formula & case & method & remark & result \\
\hline
amorphous In-Ga-Zn oxide (In:Ga:Zn = 2:3:1) & O atom (bonded to 1 In and 2 Ga at 1.85 to 2.21 Å), defect-free, quenched sample 8 & r²SCAN & such values missed their lab check; a learned potential made the glass & quadrupole coupling C_Q of ¹⁷O 4.01 MHz; field-gradient asymmetry η 0.85 \\
a-In-Ga-O (cation ratio In:Ga = 2:1) & O atom (bonded to 2 In and 2 Ga; 3.64 Å from the defect) at an O vacancy (charge 0; the missing O was bonded to 1 In and 2 Ga; nearest metals In at 1.8 Å, Ga at 1.8 Å, Ga at 2.7 Å, Ga at 3.0 Å and In at 3.6 Å) & r²SCAN & such values missed their lab check; a learned potential made the glass; the structure isn't a minimum in HSE06; it may ionize in a larger cell & quadrupole coupling C_Q of ¹⁷O 1.54 MHz; field-gradient asymmetry η 0.28 \\
a-In-Ga-O (cation ratio In:Ga = 1:5) & O atom (bonded to 1 In and 2 Ga at 1.82 to 2.13 Å) (the 2nd highest in coupling of 3 such), quenched structure 8, no defects & HSE06 on r²SCAN geometries & such values missed their lab check; a learned potential made the glass & quadrupole coupling C_Q of ¹⁷O 5.20 MHz \\
a-Ga$_2$O$_3$ & O atom (bonded to 3 Ga; 3.04 Å from the defect) at interstitial H (charge -1; as H on metal; nearest metals Ga at 1.5 Å, Ga at 2.4 Å, Ga at 3.1 Å, Ga at 3.2 Å and Ga at 3.3 Å) & HSE06 on r²SCAN geometries & such values missed their lab check; a learned potential made the glass; usually not the lowest form at this charge & quadrupole coupling C_Q of ¹⁷O 5.82 MHz \\
a-Ga-Zn-O (cation ratio Ga:Zn = 1:1) & O atom (bonded to 2 Ga and 1 Zn; 2.77 Å from the defect) at an O vacancy holding two H (charge 0; as two H on metals; the missing O was bonded to 2 Ga and 1 Zn; nearest metals Ga at 1.8 Å, Zn at 2.0 Å, Zn at 3.0 Å, Zn at 3.1 Å and Ga at 3.2 Å) & r²SCAN & such values missed their lab check; a learned potential made the glass; includes a lasting rearrangement of the glass & quadrupole coupling C_Q of ¹⁷O 4.93 MHz; field-gradient asymmetry η 0.13 \\
amorphous phase of In-Ga-Zn-O with 3:2:1 cation stoichiometry & O atom (bonded to 2 In, 1 Ga and 1 Zn; 2.80 Å from the defect) at an O vacancy (charge 0; the missing O was bonded to 3 In and 1 Zn; nearest metals In at 1.9 Å, Zn at 1.9 Å, In at 2.1 Å, In at 3.2 Å and Zn at 3.5 Å) & r²SCAN & such values missed their lab check; a learned potential made the glass; it may ionize in a larger cell; the sign means little, as η is near 1 & quadrupole coupling C_Q of ¹⁷O 1.57 MHz; field-gradient asymmetry η 0.96 \\
a-In-Zn-O (cation ratio In:Zn = 1:1) & O atom (bonded to 1 In and 3 Zn; 3.04 Å from the defect) at interstitial H (charge -1; as a hydroxyl; nearest metals In at 2.2 Å, Zn at 2.3 Å, Zn at 2.3 Å, Zn at 2.5 Å and Zn at 2.8 Å) & r²SCAN & such values missed their lab check; a learned potential made the glass; it may ionize in a larger cell; metals trap two of the electrons, and in HSE06 such forms are almost never as stable as charge +1 & quadrupole coupling C_Q of ¹⁷O 1.96 MHz; field-gradient asymmetry η 0.51 \\
a-In-Zn-O (cation ratio In:Zn = 5:1) & O atom (bonded to 4 In; 3.45 Å from the defect) at an O vacancy (charge +2; the missing O was bonded to 1 In and 2 Zn; nearest metals In at 2.2 Å, Zn at 2.3 Å, Zn at 2.5 Å, In at 3.2 Å and In at 3.7 Å) & HSE06 on r²SCAN geometries & such values missed their lab check; a learned potential made the glass & quadrupole coupling C_Q of ¹⁷O 2.02 MHz \\